DFT results

r2SCAN+rVV10 gives CrFe3As3 [C2/m] a crystal density of 7.04 g/cc, a signed distance to the hull of all other phases (positive above) of 111 meV per atom, a cohesion energy of 4.04 eV per atom and a Fermi-level density of states of 0.41 per eV per atom.

r2SCAN+U predicts that CuZnNiO3 [P-1, no. 2] has a cell volume per atom of 10.4 Å^3/atom.

r2SCAN+rVV10 gives Cu2NiWS5 [Cmcm] a magnetic moment per atom of 0.11 μB per atom.

r²SCAN gives Co7Si [Im-3m] a cell volume per atom of 10.9 Å^3/atom.

r2SCAN+DMFT at 600 K with a fixed double counting, paramagnetic gives Ti4MnIn3 [P4/mmm, no. 123] (double counting: fixed, bands: r2scan, kelvin: 600) a DMFT-calculated electronic gap of the paramagnet of 0.0 eV, a largest long-time local moment (z component, paramagnetic DMFT) of 1.64 μB and a largest equal-time local moment ⟨m_z²⟩^(1/2) from dynamical mean-field theory (DMFT) of 2.46 μB.

r2SCAN+rVV10 gives KNaHgGe [P21/m] a ΔEf of -0.20 eV per atom.

r²SCAN predicts that La12TiCo6 [Cm, no. 8] (remark: the magnetic order is undecided) has a largest site-resolved magnetic moment of 2.38 μB, a net magnetization of 0.00 T and a magnitude of the spin polarization at the Fermi level of 0.00 %.

r2SCAN+U gives Ba2BiCoO5 [Pnma, no. 62] a ΔEf of -2.08 eV per atom.

r²SCAN gives TiIrZn [P-3m1, no. 164] a cell volume per atom of 14.5 Å^3/atom.

r²SCAN predicts that RaBaSiO4 [Pnma, no. 62] has a cell volume per atom of 16.5 Å^3/atom.

r²SCAN predicts that Ti7Co5B6 [P6/mmm, no. 191] (remark: the magnetic order is undecided) has a magnetic moment per atom of 0.00 μB per atom.

HSE gives MgCo2O3 [Cmc21] a computed band-gap energy of 2.80 eV.